{"compound": "CuFeCl3Br", "space_group": "P1", "method": "GGA-PBEsol", "unit cell dimension a [Å]": 5.478, "unit-cell edge length b [Å]": 5.549, "c-axis length [Å]": 6.360}
{"compound": "HgCd2Se3", "space_group": "No. 146", "system": "aluminum-on-cadmium substitution (site 1 of 2), substitution level 1/8", "method": "r²SCAN", "unit cell dimension a [Å]": 7.545, "c-axis length [Å]": 21.14, "average distance from the impurity site to the 4 nearest atoms [Å]": 2.439, "relative change in volume per atom [%]": -0.478}
{"compound": "HfZr2Ga2", "space_group": "P4/mbm", "method": "r²SCAN", "unit cell dimension a [Å]": 7.271, "c-axis length [Å]": 3.720}
{"compound": "SnAsTe3", "space_group": "P-1", "system": "Bi substituting for Te (4-fold site), 1 in 18", "method": "r²SCAN", "remark": "doubtful: the cells may differ in a second way, such as a distortion that only some of them made, so their differences needn't come from the stated change", "unit cell dimension a [Å]": 4.003, "unit-cell edge length b [Å]": 7.541, "c-axis length [Å]": 11.26, "relative change in volume per atom [%]": 3.142}
{"compound": "Ni2Co2Fe3", "space_group": "No. 160", "system": "palladium-on-nickel substitution (site 2 of 2), 12.5% Pd-doped", "method": "GGA-PBEsol", "unit cell dimension a [Å]": 2.481, "c-axis length [Å]": 43.05, "average distance from the impurity site to the 12 nearest atoms [Å]": 2.512, "relative change in volume per atom [%]": 2.010}
{"compound": "wolframite-type MoNiO4", "system": "carbon-on-oxygen substitution (next to 2 Mo and 1 Ni), substitution level 1/32", "method": "r²SCAN", "remark": "not the ground state", "unit cell dimension a [Å]": 4.573, "unit-cell edge length b [Å]": 5.684, "c-axis length [Å]": 4.910, "relative change in volume per atom [%]": 1.317}
{"compound": "delafossite AlCuO2", "space_group": "No. 166", "system": "bromine-on-oxygen substitution, substitution level 1/14", "method": "r²SCAN", "unit cell dimension a [Å]": 2.889, "c-axis length [Å]": 17.54, "average distance from the impurity site to the 4 nearest atoms [Å]": 2.614, "relative change in volume per atom [%]": 6.876}
{"compound": "Nb2Mo", "space_group": "I4/mmm", "method": "r²SCAN", "unit cell dimension a [Å]": 3.233, "c-axis length [Å]": 9.823, "density [g cm⁻³]": 9.113, "average nearest-neighbor distance ⟨d_NN⟩ [Å]": 2.777, "separation of the closest pair of atoms [Å]": 2.777}
{"compound": "ThSiSe", "space_group": "No. 139", "system": "indium-on-silicon substitution, substitution level 1/10", "method": "r²SCAN", "unit cell dimension a [Å]": 4.030, "c-axis length [Å]": 17.75, "average distance from the impurity site to the 8 nearest atoms [Å]": 3.079, "relative change in volume per atom [%]": 1.346}
{"compound": "ZnCd3S3Te", "space_group": "No. 1", "system": "indium-on-cadmium substitution (site 2 of 6), substitution level 1/12", "method": "r²SCAN", "unit cell dimension a [Å]": 4.198, "unit-cell edge length b [Å]": 9.378, "c-axis length [Å]": 11.14, "average distance from the impurity site to the 4 nearest atoms [Å]": 2.726, "relative change in volume per atom [%]": 1.079}
{"compound": "CoLaO3", "space_group": "No. 62", "system": "chlorine-on-oxygen substitution (site 1 of 2), 8.33% Cl-doped", "method": "GGA-PBEsol", "unit cell dimension a [Å]": 5.557, "unit-cell edge length b [Å]": 7.608, "c-axis length [Å]": 5.584, "average distance from the impurity site to the 2 nearest atoms [Å]": 2.144, "relative change in volume per atom [%]": 8.850}
{"compound": "Ti4Zr3As4", "space_group": "No. 71", "system": "germanium-on-arsenic substitution (8-fold site), 25% Ge-doped", "method": "r²SCAN", "unit cell dimension a [Å]": 3.628, "unit-cell edge length b [Å]": 7.726, "c-axis length [Å]": 14.08, "average distance from the impurity site to the 8 nearest atoms [Å]": 2.636, "relative change in volume per atom [%]": 0.765}